Calculated properties

r2SCAN+rVV10 predicts that free-standing 2H-WS2 monolayer with an adsorbed As atom (remark: such values missed their lab check) has a transition level above valence band (+1/0) of 0.39 eV, a transition level below conduction band (+1/0) of 1.59 eV, a transition level relative to the vacuum level (+1/0) of -5.57 eV, a transition level above valence band (0/-1) of 1.89 eV, a transition level below conduction band (0/-1) of 0.08 eV and a transition level relative to the vacuum level (0/-1) of -4.06 eV.